Compound  Symmetry  System  Functional  Relative contribution of one type of magnetic ion to the states at the poorer band edge (DMFT) [%]
BaRuF5  P21/c  -  PBEsol+DMFT at 600 K  89
MnScO3  P63cm  double counting: following, bands: pbesol, kelvin: 600  PBEsol+DMFT at 600 K  63
TiBO3  C2/c  double counting: following, bands: pbesol, kelvin: 600  PBEsol+DMFT at 600 K  93